- monoclinic In2Ga4PSb3As2 [No. 6]: DFT-LDA In2Ga4PAs5–In2Ga4PSb5 mixing energy (Pm endmembers as reference) 26.90 meV per atom